Computed values

We ran harmonic transition-state theory on optB88-vdW//rev-vdW-DF2 on N2H4* + O* → NH2NH* + OH* on Ru(10-15) (remark: the same calculation in rev-vdW-DF2 missed its lab check on barriers; the barrier may be too low, as DFT didn't follow the whole path) and found that its log10 of the forward rate constant in s⁻¹ (200 °C, per site at unit coverages) is 6.5, its log10 of the forward rate constant in s⁻¹ (300 °C, per site at unit coverages) is 7.5, its log10 of the forward rate constant in s⁻¹ (400 °C, per site at unit coverages) is 8.2 and its log10 of the backward rate constant in s⁻¹ (300 °C, per site at unit coverages) is 6.3.

When AlH–acac bond cleavage in AlH(acac)*, leaving AlH* and acac*, on Mo(110) (acac: acetylacetonate) is calculated with harmonic transition-state theory on rev-vdW-DF2 (remark: this method missed its lab check on barriers; DFT didn't follow the whole path), the log10 of the forward rate constant in s⁻¹ (200 °C) is 5.4, the log10 of the forward rate constant in s⁻¹ (300 °C) is 6.9, the log10 of the forward rate constant in s⁻¹ (400 °C) is 8.0 and the log10 of the backward rate constant in s⁻¹ (300 °C, per site at unit coverages) is 8.2.